Calculated properties

Q: What does rev-vdW-DF2 give for Ga4TeSe3 (P63mc) (+1.5% uniaxial strain along [1-100], other dimensions held)?
A: The mean distance to the nearest neighbour is 2.499 Å, the shortest distance from Te to its first shell of neighbours is 2.635 Å and the longest distance from Te to its first shell of neighbours is 2.643 Å.

Task: estimate the DFT-PBEsol result for Ag₄Au₃Sr₂ (Fmmm) (constrained to the Sr₂Pd₃Ag₄ lattice).
Answer: mean distance to the nearest neighbour 2.779 Å and mean distance from the Au site to its 8 nearest neighbours 2.796 Å

Q: What does DFT-r2SCAN give for Ga₆InN₇ (R3m) (uniaxial [11̄00] strain of -1.5%, laterally clamped)?
A: The mean distance to the nearest neighbour is 1.948 Å, the shortest distance from Ga to its first shell of neighbours is 1.916 Å and the longest distance from Ga to its first shell of neighbours is 1.964 Å.

Q: What does DFT-r2SCAN give for BiScO₂ (R3̄m) (constrained to the LuBiO₂ lattice)?
A: The mean distance to the nearest neighbour is 2.279 Å and the mean distance from the Sc site to its 6 nearest neighbours is 2.220 Å.

Q: What does DFT-PBEsol give for Ti2TaNbNi2Ga10 (I4/mmm) (on the lattice of Ti2TaNbNi2Al10)?
A: The mean distance to the nearest neighbour is 2.508 Å and the mean distance from the Ga site to its 12 nearest neighbours is 2.792 Å.

Q: What does r2SCAN+rVV10 give for Cu₂Se₃ (Cmcm) (+2.4% biaxial strain parallel to (010), zero out-of-plane strain)?
A: The mean distance to the nearest neighbour is 2.417 Å, the shortest distance from Cu to its first shell of neighbours is 2.457 Å and the longest distance from Cu to its first shell of neighbours is 2.704 Å.

Q: What does DFT-r2SCAN give for Mo2Co3Si (P63/mmc) (on the lattice of Mn2Co3Si)?
A: The mean distance to the nearest neighbour is 2.449 Å and the mean distance from the Mo site to its 16 nearest neighbours is 2.778 Å.

Q: What does DFT-r2SCAN give for ordered Cd₀.₂Zn₀.₈Se₀.₂Te₀.₈ (Cm) (+2.4% [0001]/[11̄00] shear strain)?
A: The mean distance to the nearest neighbour is 2.610 Å, the shortest distance from Zn to its first shell of neighbours is 2.458 Å and the longest distance from Zn to its first shell of neighbours is 2.656 Å.